Simulation summary

the gas-phase dissociative electron attachment e⁻ + Ru(CO)3(NCMe) → Ru(CO)2(NCMe)⁻ + CO, NCMe: acetonitrile / r2SCAN-D4//ωB97X-D3(BJ) (remark: not checked against measurements) / thermodynamic threshold (T = 0 K): 0.24 eV
gas-phase dissociative electron attachment e⁻ + La(NMe2)2(OH) → La(NMe2)2 + OH⁻ / B2GP-PLYP-D3(BJ)//ωB97X-D3(BJ) (remark: not checked against measurements) / thermodynamic threshold (T = 0 K): 3.40 eV
gas-phase ion-pair formation e⁻ + HfI(NMe2) → HfI⁻ + NMe2⁺ (rearranged) + e⁻ / ωB97M-V//ωB97X-D3(BJ) (remark: not checked against measurements) / thermodynamic threshold (T = 0 K): 9.06 eV
gas-phase dissociative ionization e⁻ + Cu(OH)(iPr-amd) → Cu(OH)⁺ + iPr-amd + 2 e⁻, iPr-amd: N,N'-diisopropylacetamidinato / ωB97M-V//ωB97X-D3(BJ) (remark: not checked against measurements) / thermodynamic threshold (T = 0 K): 11.98 eV
gas-phase dissociative electron attachment e⁻ + Ti(CH2tBu)Cl3 → Ti(CH2tBu)Cl2 + Cl⁻ / r2SCAN-D4//ωB97X-D3(BJ) (remark: not checked against measurements) / thermodynamic threshold (T = 0 K): 0.96 eV
gas-phase ion-pair formation e⁻ + SeH(hmds) → SeH⁻ + hmds⁺ (rearranged) + e⁻, hmds: bis(trimethylsilyl)amido / ωB97M-V//ωB97X-D3(BJ) (remark: not checked against measurements) / thermodynamic threshold (T = 0 K): 6.01 eV
gas-phase dissociative electron attachment e⁻ + SiMe3(OAc) → SiMe3 + OAc⁻ / CCSD(T)//ωB97X-D3(BJ) (remark: not checked against measurements) / thermodynamic threshold (T = 0 K): 2.11 eV
gas-phase ion-pair formation e⁻ + TiCl3(hmds) → TiCl2(hmds)⁺ (rearranged) + Cl⁻ + e⁻, hmds: bis(trimethylsilyl)amido / PBE0-D3(BJ)//ωB97X-D3(BJ) (remark: not checked against measurements) / thermodynamic threshold (T = 0 K): 6.88 eV
the gas-phase dissociative electron attachment e⁻ + SeMe(NiPr2) → SeMe + NiPr2⁻ / r2SCAN-D4//ωB97X-D3(BJ) (remark: not checked against measurements) / thermodynamic threshold (T = 0 K): 1.08 eV
dissociative electron capture by gaseous TaF4(NCO) to give TaF3(NCO) + F⁻ / CCSD(T)//ωB97X-D3(BJ) (remark: not checked against measurements) / thermodynamic threshold (T = 0 K): 2.62 eV
gas-phase dissociative ionization e⁻ + V(NHMe)4 → V(NHMe)3⁺ + NHMe + 2 e⁻ / r2SCAN-D4//ωB97X-D3(BJ) (remark: not checked against measurements) / thermodynamic threshold (T = 0 K): 9.10 eV
gas-phase dissociative ionization e⁻ + GeMe3Et → GeMe2Et + CH3⁺ + 2 e⁻ / CCSD(T)//ωB97X-D3(BJ) (remark: not checked against measurements) / thermodynamic threshold (T = 0 K): 13.29 eV